Calculated properties

Na2Te [Fm-3m] was studied in SCAN, where its computed VBM–CBM gap equals 2.6 eV.
Within r²SCANh, lanthanum dititanate [P2$_{1}$, No. 4] is found to have a computed VBM–CBM gap of 4.2 eV. Experimentally, it has a band gap of 3.8 eV (monoclinic perovskite).